DFT results

[transition-state theory on HSE06-D3(BJ)//r2SCAN+rVV10] a-HfO2 with a surface OH coverage of 6.7 per nm², reaction HfCl4 → HfCl3* + Cl* at a full inhibitor layer of 1,2-ethanedithiol (bound by ethanedithiol + OH* → C2H5S2* + H2O; 3.3 per nm²), less one molecule per cell,, 1.19 nm² surface unit cell, gas-phase pressure of 10 Pa (remark: not checked against measurements; from a constrained structure, not a true saddle; one patch of a glass that a learned potential made; the inhibitors move aside, over an unknown barrier; the top may be a constrained point on the way into the layer; with estimated vibrations): log10(k/s⁻¹) from the adsorbed state at 250 °C = 8.3
[transition-state theory on rev-vdW-DF2//r2SCAN+rVV10] clean tungsten (110) surface, reaction [C4H9S]* + Si2Cl6 → Cl* + [C4H9S]Si(SiCl3)Cl2 at a full inhibitor layer of butanethiol (bound by BuSH → C4H9S* + ½ H2; 6.1 per nm²), 1.48 nm² surface unit cell, gas-phase pressure of 10 Pa (remark: not checked against measurements; an inhibitor lifts off the surface, over an unknown barrier; from a constrained structure, not a true saddle; with estimated vibrations): log10(k/s⁻¹) from the adsorbed state at 400 °C = -14.4
[transition-state theory on HSE06-D3(BJ)//r2SCAN+rVV10] α-cristobalite SiO2(101) (Si-H coverage 4.9 nm⁻²), reaction Si-H* + Hf(NEtMe)4 → Si-Hf(NEtMe)3* + HNEtMe (Hf(NEtMe)4 = tetrakis(ethylmethylamido)hafnium), 1.63 nm² surface unit cell, gas-phase pressure of 10 Pa (remark: r2SCAN+rVV10 missed its lab check on sticking probabilities; with estimated vibrations): log10(k/s⁻¹) from the adsorbed state at 250 °C = -4.0
[transition-state theory on r2SCAN+rVV10] clean ruthenium (0001) surface, reaction RuCpEt(CO)2 → Ru(C5H5)Et(CO)* + CO* (RuCpEt(CO)2 = dicarbonyl(cyclopentadienyl)(ethyl)ruthenium) at a full inhibitor layer of acetylacetone (enol) (bound by Hacac → C5H7O2* + ½ H2; 2.5 per nm²), less one molecule per cell,, 1.57 nm² surface unit cell, gas-phase pressure of 10 Pa (remark: not checked against measurements; from a constrained structure, not a true saddle; the top may be a constrained point on the way into the layer; with estimated vibrations): log10(k/s⁻¹) from the adsorbed state at 250 °C = 7.2